At the SevenNet-0 (machine-learned potential) level, a (101)-oriented Mg2Sc2Ir4B surface in No. 139 (t_film = 18.7 Å) shows a surface energy of 1.36 J/m2. According to DFT (LDA), Ag2SnGeTe4 in Fmm2 has a density of states within about 0.4 eV of the Fermi level of 0.224 states/eV per atom. According to r2SCAN+D3(BJ), a neutral Nb vacancy in Nb4ZnSi in P4/mcc (24-atom cell, from the pure elements) has a formation energy of 3.65 eV. At the DFT-r2SCAN level, neutral Te on the Sn site (Te_Sn) (site 1 of 3) in AuSn3Te4 in No. 160 (32-atom host supercell, chemical potentials taken from the elemental phases) shows a formation energy of 1.05 eV. According to DFT-PBEsol, the (010) surface of HgZn4S2Te3 in Cm (6.2 Å film) has an electron affinity of 3.73 eV. At the r2SCAN+rVV10 level, a two-dimensional structure of Ge2Sb2Se5 in No. 164 (layer count 2) shows an electron affinity of 4.61 eV. At the DFT-HSE06 level, neutral Sn on the Si site (Sn_Si) (site 4 of 4) in SnSiGe2 in No. 1 (32-atom host supercell, chemical potentials taken from the elemental phases) (remark: doubtful: it includes the strain energy of another functional's geometry) shows a formation energy of 0.11 eV. According to DFT-PBEsol, Cd4MnS4Se in I-4 has a magnetic moment of 0.50 μB/atom. According to MACE-MPA-0 (machine-learned potential), As substituting for N (As_N) in Hf3ZrCN3 in No. 221 (substitution level 1/12) has a substitution energy of 4.65 eV. At the vdW-DF-cx level, a (100)-oriented TiIrCoGe surface in No. 119 (t_film = 5.8 Å) (remark: doubtful: it includes the strain energy of another functional's geometry) shows a surface energy of 2.69 J/m2. According to DFT-PBEsol, Co substituting for Ni (Co_Ni) in YbNiSb in No. 216 (substitution level 1/8) (remark: doubtful) has a density of states within about 0.4 eV of the Fermi level of 4.156 states/eV per atom, a spin polarisation near the Fermi level of -33.42 %, a net spin moment of the cell of 4.314 μB and a largest spin moment on one atom of 1.085 μB. At the DFT-HSE06 level, neutral Ag on the Cu site (Ag_Cu) in AgCuAsO4 in No. 82 (28-atom host supercell, chemical potentials taken from the elemental phases) (remark: doubtful: it includes the strain energy of another functional's geometry) shows a formation energy of 2.08 eV. At the DFT-HSE06 level, Zn substituting for Li in LiBaSb in P63/mmc (1 in 8) (remark: doubtful) shows a calculated widest gap near the Fermi level of 0.768 eV, a net spin moment of the cell of 0.250 μB and a largest spin moment on one atom of 0.003 μB. As measured, MnSeO4 (Cmcm) has an ordered moment of 4.76 μB (α, NiSO4 type, for Mn, 5 K, neutron diffraction). According to DFT (LDA), manganese selenate in No. 63 has a hole mass (harmonic mean over directions) of 1.017 m_e and a largest spin moment on one atom of 4.758 μB. According to DFT (LDA), a (110)-oriented YZrCo2 surface in No. 123 (t_film = 4.5 Å) has a work function of 3.50 eV. At the DFT-HSE06 level, a (110)-oriented Sc4TiN5 surface in No. 139 (t_film = 8.8 Å) (remark: doubtful: it includes the strain energy of another functional's geometry) shows a surface energy of 1.25 J/m2.